Computed values

* KInBr3 in R3: PET-OMAD-S+D3(BJ) (machine-learned potential) heat of formation -1.37 eV/atom
* CsBeF3 in P212121, (100) surface, 7.2 Å film: HSE06 hybrid DFT calculated direct gap E<sub>g</sub>,dir 8.057 eV
* orthorhombic InGaSe<sub>3</sub> (indium gallium selenide) in Cmc2<sub>1</sub>, ultrathin sheet, 1L: HSEsol calculated bandgap energy 2.11 eV
* tetragonal Pd-Ag compound Pd<sub>5</sub>Ag in P4/mmm: DFT-LDA density of states within about 0.2 eV of the Fermi energy 1.763 states/eV per atom
* tetragonal Fr<sub>2</sub>KCdF<sub>6</sub> (francium potassium cadmium fluoride) in I4/m, V<sub>F</sub>[0] (site 2 of 2), simulation box of 30 atoms: DFT (PBEsol) (remark: doubtful: a label or description may not fit the structure that was computed) density of states within about 0.4 eV of the Fermi energy 0.551 states/eV per atom
* BaAgBi in P-6m2, (11-20) surface, 7.3 Å film: r2SCAN meta-GGA surface energy 0.65 J m⁻²
* Si2GeSn in Fmm2, (100) surface, 12.1 Å film, hydrogen-capped: DFT (PBEsol) electron affinity χ 3.94 eV
* hexagonal YSi<sub>2</sub> (yttrium silicide) in P6/mmm, In<sub>Y</sub>, 1 out of 8: AM05 (remark: doubtful: it includes the strain energy of another functional's geometry) substitution energy E<sub>sub</sub> 3.57 eV
* orthorhombic ordered Pb<sub>4</sub>MgTe<sub>0.5</sub>S<sub>2.5</sub>Se<sub>2</sub> in Amm2: DFT (PBEsol) atomic volume 26.3 Å³ per atom
* trigonal Y-Co-Sn compound Y<sub>6</sub>CoSn<sub>2</sub> in P31m, V<sub>Sn</sub>[0], 27-atom supercell, elemental reference states: OFR2 (remark: doubtful: it includes the strain energy of another functional's geometry) E<sub>f</sub> 3.18 eV
* tetragonal Ti-Mn-Al compound TiMn<sub>2</sub>Al in P4/mmm, V<sub>Ti</sub>[0], 32-atom supercell, elemental reference states: r²SCAN+rVV10 (remark: doubtful: it includes the strain energy of another functional's geometry) E<sub>f</sub> 2.87 eV
* tetragonal CaFe<sub>2</sub>SiP in I4mm, Si<sub>Fe</sub>[0], simulation box of 25 atoms: HSEsol density of states within about 0.4 eV of the Fermi energy 0.437 states/eV per atom
* tetragonal Ti-Cr-Rh compound Ti<sub>2</sub>CrRh in P4/mmm: HSE12 density of states within about 0.2 eV of the Fermi energy 0.592 states/eV per atom, mean Fermi velocity ⟨v<sub>F</sub>⟩ 4.135 10⁵ m/s
* ZrFeOs2B2 in Cmmm: MACE-MPA-0 (machine-learned potential) (remark: doubtful: the cell and its end members may not have kept one structure) mixing energy relative to ZrFe<sub>3</sub>B<sub>2</sub> and ZrOs<sub>3</sub>B<sub>2</sub> in the P6/mmm structure -4.444 meV/atom
* zinc-blende MnSe in F-43m: r2SCAN meta-GGA cell length a 5.923 Å, density 4.281 g/cm³, average nearest-neighbour interatomic distance 2.565 Å, average distance between Mn and its 4 nearest neighbours 2.565 Å; vs lab value: a = 5.88 Å (β, zinc blende); MnSe (cubic, Fm-3m): density 5.45 g/cm³ (298 K)
* rhombohedral Y<sub>4</sub>C<sub>2</sub>Te(11-20) in R-3m, film thickness 5.5 Å: PET-MAD-S 1.6 (machine-learned potential) surface energy 1.25 J m⁻²
* Ti2ZnAl3 in P2/m: r2SCAN meta-GGA cell length a 3.862 Å, lattice parameter b 3.993 Å, unit-cell parameter c 6.322 Å, density 4.329 g/cm³, average nearest-neighbour interatomic distance 2.733 Å, average distance between Al and its 12 nearest neighbours 2.798 Å
* triclinic CuAg<sub>3</sub>Bi<sub>2</sub>O<sub>8</sub> (copper silver bismuth oxide) in P-1: HSE03 calculated bandgap energy 0.00 eV
* M'-GdTaO<sub>4</sub>, Ti<sub>Ta</sub>, Ti doping level: 25%: r²SCANh calculated maximum gap around the Fermi energy 4.509 eV, calculated gap between the highest occupied and lowest unoccupied levels 0.000 eV, net magnetic moment of the simulation cell (spin only) 27 Bohr magnetons, maximum local spin moment 6.775 Bohr magnetons
* orthorhombic Co-Pd-Fe-Ni compound Co<sub>6</sub>Pd<sub>2</sub>FeNi in Amm2: DFT (PBEsol) average distance between Fe and its 10 nearest neighbours 2.516 Å
* cubic Ca<sub>2</sub>Nb<sub>2</sub>O<sub>7</sub> (calcium niobium oxide) in Fd-3m: DSH calculated maximum gap around the Fermi energy 3.758 eV, calculated gap between the highest occupied and lowest unoccupied levels 3.758 eV; vs lab value: Ca2Nb2O7 (phase not stated): band gap 4.3 eV (powder)
* orthorhombic ordered Mg<sub>0.5</sub>Cd<sub>0.5</sub>S<sub>0.5</sub>Se<sub>0.5</sub>(100) in Pmn2<sub>1</sub>, film thickness 4.2 Å: PET-OMAD-S+D3(BJ) (machine-learned potential) surface energy 0.59 J m⁻²
* Ga3Al3Sb2PAs3 in Cm: HSE06 hybrid DFT minimum interatomic distance 2.359 Å
* orthorhombic HfZr<sub>2</sub>N (hafnium zirconium nitride) in Cmc2<sub>1</sub>, V<sub>Hf</sub>[0], simulation box of 32 atoms: r²SCAN+D3(BJ) density of states within about 0.4 eV of the Fermi energy 0.694 states/eV per atom